Computed values

We ran VASP (LDA) on the Cd primary knock-on atom in GaP and found that its minimum recoil energy for displacement is 9.45 eV, its threshold electron beam energy for displacement damage is 358 keV, its Frenkel energy is 4.51 eV and its energy barrier for return is 0.339 eV. When the Tl primary knock-on atom in InSb is calculated with PBEsol Born-Oppenheimer dynamics, the minimum recoil energy for displacement is 5.19 eV. When Cd knocked out of GaSb at −1.5% strain is calculated with PBEsol Born-Oppenheimer dynamics, the minimum recoil energy for displacement is 5.26 eV. We ran PBEsol Born-Oppenheimer dynamics on In knocked out of InAs at +2.5% strain and found that its minimum recoil energy for displacement is 6.40 eV. When Tl displaced from its lattice site in GaAs at −1.72% strain is calculated with VASP (LDA), the minimum recoil energy for displacement is 13.0 eV, the threshold electron beam energy for displacement damage is 713 keV, the Frenkel energy is 5.03 eV and the ΔV_rel of the defect pair is -6.10 Å^3.